DFT results

Formula & Symmetry & Method & Magnetic moment [μB/atom] \\
\hline
PrMg$_2$ & I4$_1$/amd, No. 141 & DFT-PBE & 0.82 \\